formula, symmetry, system, method, remark, result
the reaction AlH(CH3)2Cl* → Al(CH3)2Cl* + H* on Al-terminated NiAl(100), -, -, rev-vdW-DF2, this method puts whole depositions too far uphill; a bond is so stretched that an adsorbate may be little more than its pieces, ΔE_rxn (species adsorbed separately) -0.09 eV
reaction IrCl(CO)* → IrCl* + CO* on Al/Ir-terminated IrAl(110) precovered with 4.9 I per nm², -, in-plane cell area 1.02 nm², r2SCAN+rVV10//rev-vdW-DF2, the same calculation in rev-vdW-DF2 missed its lab check on clean surfaces' barriers, "E_a from the adsorbed reactant 1.85 eV; activation energy of the reverse reaction from the separately adsorbed products 2.21 eV; transition-state energy relative to that on the clean surface, both referenced to the gas phase 1.41 eV"
monoclinic hafnia, P2₁/c, "S-W pair (S_O–W_Hf), charge +1, spin 1/2, on the O site with 4 Hf at a mean 2.20 Å, about C1 symmetry, nucleus: Hf with 7 O at 2.05 to 2.24 Å, 3.42 Å from the atom with the most spin", hybrid DFT (HSE06), hardly checked against measurements for such a metal; the isotropic part lacks core polarization, ¹⁷⁷Hf Fermi contact hyperfine interaction 23.7 MHz; dipolar ¹⁷⁷Hf hyperfine coupling constant T (A∥ = a_iso + 2T) 0.93 MHz
a-InGaO (In:Ga = 1:1), -, "Ga atom (bonded to 4 O at 1.86 to 1.96 Å), quenched, defect-free, sample ID 8", r2SCAN with semicore states, such values missed their lab check; a learned potential made the glass, ⁷¹Ga C_Q 20.7 MHz
a single Mn adatom on bare wurtzite ZnO(10-10), -, unreacted with the surface, DFT-PBEsol, the same calculation in r2SCAN+rVV10 missed its lab check; the intact adatom is only metastable, single-atom adsorption strength relative to the gas-phase atom (higher = more strongly bound) 2.58 eV
"one Zr atom on free-standing monolayer 1T-ZrS2 with two S vacancies, one in each face and as close as they can be", -, at the transition state for passing through, r2SCAN+rVV10, the spin state depends on the k-mesh, Hirshfeld magnetic moment of Zr 0.43 Bohr magnetons; total spin moment of the cell 0.0 Bohr magnetons
metathesis reaction SnH₂Cl₂ + AlH₃ → SnH₃Cl + AlH₂Cl in the gas phase, -, -, CCSD(T)//ωB97X-D3(BJ), "not checked against measurements; part of the path wasn't followed, so the barrier may be higher; its basis overbinds saddles with such heavy atoms, so the barrier is probably too low", enthalpy of the singlet transition state relative to the separated reactants at 298 K -50.6 kJ mol⁻¹
elementary step Mo(NH₃)Br* → Mo(HBr)(NH₂)* on β-Mo₂N(001) with Mo/N termination, -, -, optB88-vdW//rev-vdW-DF2, this method puts whole depositions too far uphill, ΔE_rxn (species adsorbed separately) 1.49 eV
bare GaN(101̄0) surface, -, "ordered monolayer of the phosphonic acid C11H26NO3P (R-PO(OH)2 → RPO3H* + H*, R = 11-aminoundecyl, H* on a surface anion), coverage 2.43 molecules nm⁻², 2 per surface cell", optB88-vdW on rev-vdW-DF2 geometries, "not checked against measurements; protons moved, so the layer isn't quite the equation's product", grafting energy per molecule from the vapour onto the ungrafted surface (favourable when negative) -6.47 eV
bare AlN(101̄0) surface, -, "surface N atom (bonded to 3 Al, and to Hf of the adsorbate; level with the adsorbate-free surface's top heavy atom) beside intact adsorbed Hf(NEtMe)4, adsorbed at an areal density of 0.59/nm²", PBEsol ΔSCF on r2SCAN+rVV10 geometries, "its lab check passed, but had no case like this; partly dissociated, with a bond stretched by over 18%; at best metastable, as a reacted form is lower", BE(N 1s) relative to E_vac of the surface prior to adsorption (single-line experimental calibration) 401.11 eV; N 1s relative binding energy (substrate line set to zero) -0.25 eV
bixbyite indium(III) oxide, -, "Zr-O pair (Zr_In–Oᵢ), ground-state configuration in each charge state", DD-r2SCAN, the pair may not be bound; not checked against measurements, "(2+/+) double donor level above the valence band 0.66 eV; d(E_T − E_V)/dp, +2/+1 level -18 meV/GPa; d(E_C − E_T)/dp, +2/+1 level 54 meV/GPa"
bilayer of boron phosphide on MoSSe (Se-Mo-S from the bottom) in AbA Cb stacking, -, "registry given bottom first, anions in caps, strained to a shared lattice constant a", HSE06-D3(BJ) on r2SCAN+rVV10 geometries, "not checked against measurements; sensitive to the layer spacing, which this method didn't relax", energy relative to AbA Ba stacking -35.41 meV per unit cell
bare MgO(100), -, "F atom (in C4F5; bonded to C, and to Mg of the surface; one of 2 alike) of reacted hexafluorobutadiene (split into C4F5 (on Mg and O) and F (on Mg)), coverage 0.71 per nm²", PBEsol ΔSCF on r2SCAN+rVV10 geometries, not checked against measurements; other products may be lower, "F 1s core-electron binding-energy shift relative to molecular C₄F₆ in the gas phase, F bound to C at 1.35 Å -2.28 eV"
indium- and vanadium-doped TiO₂ anatase (1 In and 1 V in place of titanium in 16 formula units), -, "lowest in energy of the arrangements tried, cell shape and volume relaxed, space group P1, parent anatase cell axes with a ≤ b", DFT-PBEsol, "not checked against measurements; the cell is polar, so this may be a frozen ferroelectric's response; includes local shifts around the defects", ionic polarization calculated from formal charges 5.7 μC/cm2
the gas-phase ligand exchange WH2(O)Cl2 + SiH4 → WH3(O)Cl + SiH3Cl, -, -, PBE0-D3(BJ)//ωB97X-D3(BJ), not checked against measurements, Δ_rH(298 K) 17.4 kJ mol⁻¹
CH₃C on Al/Cu-terminated η2-CuAl(001) (axis setting b < c < a), -, -, RPBE//rev-vdW-DF2, the same calculation in rev-vdW-DF2 missed its lab check, formation energy relative to CH₄(g) and H₂(g) 2.70 eV
gas-phase dissociative ionization e⁻ + La(NHMe)3 → La(NHMe)2 + NHMe⁺ (rearranged) + 2 e⁻, -, -, PBE0-D3(BJ)//ωB97X-D3(BJ), not checked against measurements, thermochemical threshold at 0 K 9.60 eV
"Si(111), with one H on each top Si atom, after 5.2 exchanges per nm² of H for F", -, "one impact of a neutral 25 eV Ar atom, incident along the normal, aimed at a point 0.1 Å from the highest Si atom, on a line that passes 0.10 Å from H 1.5 Å above the top and 0.10 Å from Si at the top, slab at 0 K", r2SCAN molecular dynamics, "not checked against measurements; one trajectory, not a mean", reflected Ar kinetic energy 1.80 eV; retained energy fraction of reflected Ar 7.2 %; kinetic energy of the H ejected from the front 5.14 eV; exit angle of the H ejected from the front (from the normal) 45 degrees; outgoing angle of the reflected argon atom with respect to the surface normal 3 deg; scattering angle of reflected Ar relative to the incident direction 177 deg
HfZrO4, Pc, "La on Zr's site next to Y on Hf's site, polar orthorhombic phase, Hf and Zr in alternate (001) planes, charge -1, spin 1/2, about C1 symmetry, nucleus: Hf with 7 O at 2.01 to 2.34 Å, 2.06 Å from the atom with the most spin", r2SCAN on HSE06 geometries, this charge is never the stable one; the isotropic part lacks core polarization, ¹⁷⁷Hf Fermi contact hyperfine interaction -20.8 MHz; dipolar ¹⁷⁷Hf hyperfine coupling constant T (A∥ = a_iso + 2T) -0.88 MHz
vitreous MgAl₂O₄, -, "one H2O molecule, lowest-energy interstitial site of one cell, centre 2.02 Å from the nearest pristine host atom, shortest contact with the host H···O 1.50 Å, static configuration", r2SCAN+rVV10, "a learned potential made the glass; bonds of the glass change; for the intact gas, which may also react with the glass", 7th highest harmonic frequency of the guest (host atoms fixed) 320 1/cm; 8th highest harmonic frequency of the guest (host atoms fixed) 290 1/cm; 9th highest harmonic frequency of the guest (host atoms fixed) 160 1/cm
aqueous species Cu(NH₃)₃(H₂O)₃³⁺, -, "octahedral, S = 0", B3LYP-D4/C-PCM with no outer waters, -, r(O–H) for the most positive H 0.976 Å; zero-point energy (ZPE) 506.4 kJ mol⁻¹; coordination number of copper 6
gas-phase dissociation Ru(vtms)(CO)3⁺ → Ru(vtms)(CO)2⁺ + CO, -, vtms: vinyltrimethylsilane, ωB97M-V//ωB97X-D3(BJ), not checked against measurements; far from the other functionals, ΔE_diss(0 K) 1.04 eV
cluster of 5 tin atoms on an octahedrally coordinated (1T) HfS₂ monolayer, -, before reaction with the surface, DFT-PBEsol, the same calculation in r2SCAN+rVV10 missed its lab check, flat-lying to heaped or upright conversion energy 0.24 eV
amorphous Ga-Zn oxide (Ga:Zn = 5:1), -, "O atom (bonded to 2 Ga and 1 Zn; 3.86 Å from the defect) at an O vacancy holding two H (charge 0; as two H on metals; the missing O was bonded to 3 Ga; nearest metals Ga at 1.8 Å, Ga at 2.1 Å, Ga at 2.2 Å, Ga at 3.1 Å and Zn at 3.4 Å)", DFT (r2SCAN), not checked against measurements; a learned potential made the glass; with the core hole its sign may differ, "O 1s BE shift (initial state only) vs. mean O BE of the defect-free film -0.40 eV; O 1s binding energy shift in the initial-state approximation, relative to the same atom without the defect -0.03 eV"